With optPBE-vdW, we obtain for NbMo₂(001) surface [No. 139] (thickness t = 4.8 Å) a surface energy of 3.6 J/m2.

With DFT (r2SCAN), we obtain for the (010) surface of Cs2TeO2F4 [C2/m] (6.3 Å film) a calculated smallest direct gap of 4.173 eV.

Calculations on FrLuS₂(11-20) surface [No. 166] (thickness t = 6.0 Å) with hybrid DFT (HSE06) yield a calculated smallest direct gap of 2.577 eV.

Calculations on P substituting for O (next to 2 Ca and 4 Sr) in SrCaO2 [P4/mmm] (1 in 16) with hybrid DFT (HSE06) (remark: doubtful: the run may have ended in a false, metastable or unconverged electronic or spin state) yield a calculated widest gap near the Fermi level of 2.606 eV and a calculated gap between filled and empty levels of 0.000 eV.

With DFT-PBEsol, we obtain for Zr₂Co₂Sn(110) surface [No. 65] (thickness t = 11.2 Å) a density of states within about 0.2 eV of the Fermi level of 1.028 states/eV per atom.

Calculations on vanadium substituting for Ca in powellite (CaMoO₄) (1 out of 8) with DFT-PBEsol (remark: doubtful: two programs disagree under PBEsol) yield a largest spin moment on one atom of 1.939 μB.

With hybrid DFT (HSE06), we obtain for a neutral vacancy on the P sublattice (site 3 of 3) in In₆P₅As [No. 25] (relative to the pure elements, supercell of 24 atoms) (remark: doubtful: it includes the strain energy of another functional's geometry) a formation energy of 2.8 eV.

With DFT-PBEsol, we obtain for Y2C3N6 [P-1] a calculated widest gap near the Fermi level of 2.367 eV and a calculated gap between filled and empty levels of 2.367 eV.